RPBE run on Si diffusion along the coincidence interface of Rh(111) with bcc Ta(110), 6:5 surface unit cells, twist angle 19.5°, in-plane strain in Ta of -0.4% and -2.4% (remark: the same calculation in r2SCAN missed its lab check; an idealized interface; metastable, as the host can rebuild around the defect) finished: relative stability of the Si_Rh–V_Rh pair (energy above the most stable Si state there) = 1.03 eV